Computed values

BEEF-vdW predicts that tetragonal Al2GeO2 (I4/mmm, tetragonal) has a mean atomic volume of 13.9 Å3/atom.

r2SCAN+rVV10 gives trigonal PtSn2TaTe8 (P3m1, trigonal) a mass density of 7.661 g cm⁻³, an average nearest-neighbor distance ⟨d_NN⟩ of 2.851 Å, an a-axis lattice constant of 4.020 Å, a cell length c of 25.31 Å and an average of the 3 shortest interatomic distances from the Te site of 2.852 Å.

SevenNet-0 (machine-learned potential) predicts that RuNi2AgCu4 (R-3m) has an elastic tensor component C11 of 226.2 GPa, an elastic tensor component C12 of 138.3 GPa, an elastic tensor component C13 of 106.9 GPa, an elastic tensor component C33 of 212.4 GPa and an elastic tensor component C44 of 21.36 GPa.

rVV10 predicts that trigonal Hf3Nb2Se9Te (P3m1, trigonal) has an average DOS within approximately ±0.4 eV of the Fermi level of 0.357 states/eV per atom.

SCAN0 gives CsCrSb2S7 (C2) (spins up-up-down) (remark: doubtful: the step to a band edge, which was taken from another method's bands, may not hold here) a calculated E_gap of 3.09 eV.

HSE06+D3(BJ) gives triclinic C2H6N10S2 (P-1, triclinic) (at 6 GPa) a mean atomic volume of 8.8 Å3/atom.

PET-OMat-S (machine-learned potential) predicts that triclinic HgSe3Zn2 (P1, triclinic) has an E_f of -0.39 eV atom⁻¹.

OFR2 gives orthorhombic Al4Co2Pd (Imm2, orthorhombic) an average DOS within approximately ±0.2 eV of the Fermi level of 0.505 states/eV per atom.